the reaction BN(CH3)2* → N(CH3)2* + B* on Mo(321); harmonic transition-state theory on r2SCAN+rVV10//rev-vdW-DF2 (remark: the same calculation in rev-vdW-DF2 missed its lab check on barriers); log10 of the forward rate constant in s⁻¹ (200 °C) 1.2; log10 of the forward rate constant in s⁻¹ (300 °C) 3.4; log10 of the forward rate constant in s⁻¹ (400 °C) 4.9; log10 of the backward rate constant in s⁻¹ (300 °C, per site at unit coverages) 2.8
bare Ru(0001), C atom (bonded to H, 2 C and Ru; one of 3 alike) of intact adsorbed (2,4-dimethylpentadienyl)(ethylcyclopentadienyl)ruthenium, coverage 0.99 per nm²; r2SCAN ΔSCF on r2SCAN+rVV10 geometries (remark: not checked against measurements; partly dissociated, with a bond stretched by over 18%); core-level C 1s binding-energy shift (relative to C bonded to H, 2 C and Ru in gaseous Ru(EtCp)(dmpd), 1.43, 1.43 and 2.18 Å from its heavy neighbours, after adding the adsorbate-free surface's work function) -0.32 eV; initial-state part of the C 1s shift (relative to C bonded to H, 2 C and Ru in gaseous Ru(EtCp)(dmpd), 1.43, 1.43 and 2.18 Å from its heavy neighbours, after adding the adsorbate-free surface's work function) 1.72 eV; final-state (screening) part of the C 1s shift (relative to C bonded to H, 2 C and Ru in gaseous Ru(EtCp)(dmpd), 1.43, 1.43 and 2.18 Å from its heavy neighbours, after adding the adsorbate-free surface's work function) -2.04 eV